Computed values

Task: estimate the r²SCAN result for the calcium–nitrogen complex (Ca_Hf–N_O) in monoclinic HfO2 (charge +3, at a 3-fold site of O, C1 symmetry, local vibrational mode: the 2nd highest of 2) (remark: its lab check passed, but had no case like this; the structure may be metastable in r2SCAN; may lie within the host's longitudinal optical band).
Answer: harmonic frequency ω 861 1/cm, harmonic frequency calculated in the 96-atom host supercell with one k-point 864 1/cm and harmonic wavenumber after ¹⁴N → ¹⁵N isotopic substitution at the defect N atom 844 1/cm

Q: What does harmonic transition-state theory on rev-vdW-DF2 give for the reaction RhCl(CO)2* → Rh(CO)2* + Cl* on Rh(211) precovered with 5.6 Cl per nm² (1.07 nm² cell) (remark: this method missed its lab check on clean surfaces' barriers; the layer rearranges into a higher form than its reference, and a lower one may exist; no saddle, and the path may rise further; may be too fast, as any rise to the separated fragments isn't counted)?
A: The log₁₀ of the forward rate constant k_f (s⁻¹) at 200 °C is 9.5, the log₁₀ of the forward rate constant k_f (s⁻¹) at 300 °C is 10.0 and the log₁₀ of the forward rate constant k_f (s⁻¹) at 400 °C is 10.4.

Task: estimate the vdW-DF2 result for CF2 on clean Ni(100) (molecular adsorption, coverage 1.04 nm⁻²) (remark: at best metastable, as a reacted form is lower in r2SCAN+rVV10).
Answer: shortest C_ads–Ni_surf bond distance 1.94 Å

Q: What does HSE06 give for Co on Zr's site in monoclinic ZrO2 (P21/c) (charge +2, spin 5/2, about C1 symmetry, nucleus: O with 1 Co at 1.99 Å and 3 Zr at 2.22 to 2.67 Å, 1.99 Å from the atom with the most spin) (remark: a lower, rearranged state exists; the ground state is unsure)?
A: The isotropic hyperfine interaction with the oxygen-17 nucleus is -7.31 MHz, the uniaxial hyperfine constant b of the oxygen-17 nucleus (A∥ = a + 2b) is -3.36 MHz, the ¹⁷O quadrupolar coupling constant C_Q is -4.28 MHz, the η_Q is 0.60, the atomic spin population (Voronoi partitioning) is 0.088 electrons and the N_s↑ − N_s↓ in the atom's PAW sphere is 0.005 electrons.

Q: What does r²SCAN+rVV10 give for the reaction Hf-O + NH3 → Hf-NH2 + H-O of one molecule with one Hf-O bond in amorphous La2Hf2O7 (at one 2.02 Å bond picked as typical, with the attacked Hf bonded to 6 O, and the leaving O to 2 Hf and 1 La at angles of 104° and 138° to the bond, with the molecule beside it, before it reacts) (remark: a learned potential made the glass; other bonds change too)?
A: The Hf–O distance for the scissile bond (attacked to departing atom) is 2.03 Å, the interatomic distance from the attacked Hf center to the N of the reacting molecule is 3.20 Å, the separation of the migrating hydrogen from the molecule-derived nitrogen is 1.02 Å and the interatomic distance between the departing O and the migrating H is 2.16 Å.

Task: estimate the HSE06 on r²SCAN geometries result for a Ga atom (bonded to 5 O; 3.38 Å from the defect) at interstitial H (charge -1; as H on metal; nearest metals Ga at 1.6 Å, Ga at 2.1 Å, In at 2.9 Å, Ga at 3.0 Å and Ga at 3.0 Å) in a-InGaO (In:Ga = 1:5) (remark: such values missed their lab check; a learned potential made the glass; usually not the lowest form at this charge).
Answer: ⁷¹Ga quadrupole coupling constant (C_Q) -22.4 MHz

Q: What does RPBE//r²SCAN+rVV10 give for the reaction O-GeCl3* + H2O → O-GeCl2(OH)* + HCl (co-reactant's ligand exchange; following O-H* + GeCl4 → O-GeCl3* + HCl; the grafted Ge is bonded to one O of the surface) on α-cristobalite SiO2(101) with 4.9 single silanols per nm² (1.63 nm² cell) (remark: r2SCAN+rVV10 missed its lab check on barriers)?
A: The transition-state energy above the adsorbed reactants is 1.17 eV, the energy of the transition state with respect to the infinitely separated reactants is 0.78 eV and the reverse activation barrier E_a,r with respect to the adsorbed products is 0.77 eV.

Q: What does PBEsol on HSE06 geometries give for the tungsten–vacancy complex (W_Hf–V_Zr) in ordered Hf0.5Zr0.5O2 (Pc) (polar orthorhombic phase, Hf and Zr in alternate (001) planes, charge -1, spin 1/2, about C1 symmetry, nucleus: W with 7 O at 1.82 to 2.38 Å, part of the defect, 4.86 Å from the atom with the most spin) (remark: this charge is never the stable one)?
A: The atomic spin population (Voronoi partitioning) is 0.000 electrons.

Task: estimate the transition-state theory on ωB97M-V//r²SCAN+rVV10 result for the ligand transfer O* + SOF2 → O-SOF* + F*, which hands F to a top In atom (originally bonded to 5 O) on bare bixbyite-type In2O3(111) (1.78 nm² slab cell) (remark: not checked against measurements; a higher saddle may lie on the way).
Answer: log10 of the rate of passing over the activation barrier in s⁻¹ per available site, gas reactant at 1 Torr, 250 °C 0.1 and log10 of the rate of passing over the activation barrier in s⁻¹ per available site, gas reactant at 1 Torr, 350 °C 0.2

Task: estimate the r²SCAN ΔSCF on r²SCAN+rVV10 geometries result for a C atom (in C8H24N4Ta; bonded to 3 H and N; one of 8 alike) of the adsorbed product of the step O-H* + Ta(NMe2)5 → O-Ta(NMe2)4* + HNMe2 on wurtzite ZnO(10-10) hydroxylated to 3.0 terminal and 3.0 bridging OH plus 3.0 adsorbed H2O per nm² (0.75 nm⁻² coverage) (remark: its lab check passed, but had no case like this; the product may have lower forms).
Answer: C 1s binding energy (referenced to the vacuum level of the adsorbate-free surface, calibrated to one measured line) 289.81 eV

Q: What does r²SCAN give for an extra B atom in amorphous TiSi (in one cell, at the most stable site, with nearby atoms Si 2.06, Si 2.08, Ti 2.19, Ti 2.26, Ti 2.27, Ti 2.37, Ti 2.38 Å away) (remark: a learned potential made the glass)?
A: The lowest of the three local vibrational mode (LVM) frequencies of B in the frozen host is 490 1/cm, the ν_2 of B (fixed host, ν_1 ≤ ν_2 ≤ ν_3) is 550 1/cm and the wavenumber of the highest of three localised boron modes in a rigid host is 633 1/cm.

Q: What does r²SCAN+rVV10 with HSE06 band edges give for a rhenium substitutional on aluminum in tetragonal ordered Ga0.5Al0.5Sb (P-4m2) (alloy with an ordered atomic arrangement)?
A: The ZPL energy for electron capture by the +1 charge state is 0.88 eV, the reorganisation energy λ for electron capture by a centre of charge +1 is 0.06 eV and the full width at half maximum of the emission band at 300 K for electron capture at charge +1 is 0.13 eV.

Q: What does rev-vdW-DF2 give for a parallel bilayer of GeI2 in AbC CaB stacking (sites lettered from the bottom, anions in capitals) (remark: not checked against measurements; sensitive to the choice of valence shells)?
A: The relative energy with respect to AbC AbC stacking is 75.56 meV per unit cell and the vertical distance between the nearest atomic planes of adjacent layers is 4.061 Å.

Q: What does r²SCAN-D4/SMD//B3LYP-D4 give for the aqueous cleavage of the Si-O bond of Si(OH)3-OC(O)CH3 (a cluster model of deposited SiO2) by water (helped by H3PO4) (1 M etchant, 3 more waters treated explicitly, associative channel) (remark: this method missed its lab check; no saddle was found, so a constrained structure stands in for it; in ωB97M-V/SMD it lies below a neighboring minimum, so is no barrier from that side)?
A: The Gibbs free energy of the first transition state (Si-O bond formation) relative to the separated reactants at 25 °C is 29.8 kJ/mol.

Q: What does PBEsol give for a kink in the B step (close-packed, with a triangular microfacet) on the (111) surface of cubic Ir (Fm-3m) (unreconstructed kinked (17 19 9) surface with 7.8 Å terraces and a kink every 12.2 Å, mean over Ir sites with CN = 9 (r_cut = 3.25 Å))?
A: The outward displacement from the bulk position normal to the vicinal surface is -0.06 Å, the mean bond-length relaxation (d − d_bulk)/d_bulk is -1.2 % and the centre of gravity of the occupied d states referenced to the Fermi energy is -3.27 eV.

Q: What does r²SCAN+rVV10 give for one HF molecule in vitreous As2Se3 (one amorphous cell, at the diffusion path's bottleneck, nearest atom 2.19 Å from its center in the gas-free matrix, minimum penetrant–matrix distance H–Se 2.60 Å) (remark: not checked against measurements; a learned potential made the glass; the gas only turns or shifts at the saddle; a lower path may be missing)?
A: The permeation barrier (highest point on the lowest-barrier path through the glass, relative to the free gas) is 0.02 eV, the diffusion barrier (highest point on the lowest-barrier path through the glass, relative to the lowest-energy site) is 0.56 eV and the zero-point energy correction to the permeation barrier is 0.03 eV.

Task: estimate the r²SCAN result for H_i close to the Ge(001)–GeO2 boundary (7.7 Å into the Ge from interface 2, bonded to 2 Ge at charge +1 and to 1 Ge at charge -1, E_F at the Ge VBM, vs. H2 molecules) (remark: one site in one model; not checked against measurements).
Answer: E_f (q = +1) 1.36 eV and E_f (q = 0) 1.59 eV

Task: estimate the r²SCAN result for substitutional Mg on the Rh site at the Σ3 (111)[1-10] symmetric tilt grain boundary of CsCl-type RhAl (most compressed Rh substitutional site, solute coverage 1/0.61 nm⁻²) (remark: not checked against measurements; the solute relaxes over 1 Å off that site).
Answer: solute binding energy relative to a substitutional site in bulk RhAl, negative if bound -1.44 eV

Task: estimate the PBE0-D3(BJ)//ωB97X-D3(BJ) result for the gas-phase oxidative addition Mo(EtCp)2 + HCl → MoH(EtCp)2Cl (remark: the same calculation in ωB97M-V missed its lab check on transition metals' reaction enthalpies).
Answer: 298 K reaction enthalpy -164.5 kJ/mol

Q: What does HSE06 give for substitutional Ga on the As site near the interface of Al2O3 on cation-terminated In0.5Ga0.5As(001) (site 2.6 Å inside In0.5Ga0.5As from interface 1, where the upper (001) face of In0.5Ga0.5As, terminated by cations, meets Al2O3, with 2 Ga and 2 In nearest neighbours) (remark: one site in one model)?
A: The integrated spin density in charge state 0 is 0.00 μB, the nearest-neighbour distance of the Ga atom (Ga–Ga), q = 0 is 2.395 Å and the partial charge of the gallium atom from intrinsic atomic orbitals, charge state 0 is -0.11 e.

Task: estimate the rev-vdW-DF2 on r²SCAN+rVV10 geometries result for one Nb atom on free-standing monolayer 1T-SnS2 with two S vacancies, one in each face and as close as they can be (remark: the same calculation in r2SCAN+rVV10 missed its lab check; a lower state that displaces an atom of the sheet isn't counted).
Answer: −ΔE_ads at the most stable site, relative to the free atom 7.15 eV and relative energy of the deepest site (zero: adatom on pristine sheet) -1.02 eV

Q: What does r²SCAN+rVV10 give for fluorinated anatase TiO2(101), with 5.2 terminal F and 5.2 bridging F per nm², after adsorbing 1.7 HF per nm² (1.16 nm² cell) (remark: a rebuilt layer, which a real surface needn't reach)?
A: The Q_Bader (mean) of added F bound to 1 Ti is -0.56 e and the average F–Ti bond length of added F bonded to 1 Ti is 1.741 Å.

Task: estimate the RPBE//rev-vdW-DF2 result for the reaction Si2Cl6* → 2 SiCl3* on Ni/Si-terminated NiSi(111) precovered with 5.2 Cl per nm² (slab cell with a surface area of 1.16 nm²) (remark: the search may have missed a lower arrangement of the layer; only an estimate, as no saddle converged; the reactant is unbound in this method, so this means little).
Answer: transition-state energy relative to the adsorbed reactant 3.90 eV

Q: What does DD-PBE0 on HSE06 geometries give for the arsenic–calcium complex (As_N–Ca_Ga) in wurtzite GaN (P6_3mc) (charge 0, spin 1/2, about C3v symmetry, nucleus: Ga with 4 N at 1.92 to 2.02 Å, 5.06 Å from the atom with the most spin, mean of 3 alike)?
A: The ⁶⁹Ga quadrupole coupling constant is 16.0 MHz and the atomic spin population (Voronoi partitioning) is 0.001 electrons.